Computed values

Compound  Symmetry  Case  Theory  Mean isomer shift δ with respect to CaSnO<sub>3</sub> or SnO<sub>2</sub> [mm/s]
Dy6Ni2Sn  Immm  119Sn Mössbauer spectrum  r2SCAN  1.80
TmMn6Sn6  P6/mmm  119Sn Mössbauer spectrum  r2SCAN  1.90
Ag2ScSn3Se6  C2/m  119Sn Mössbauer spectrum  r2SCAN  3.54
CaGeSn<sub>2</sub>Te<sub>4</sub>  P2/m  119Sn Mössbauer resonance  r2SCAN+rVV10  3.65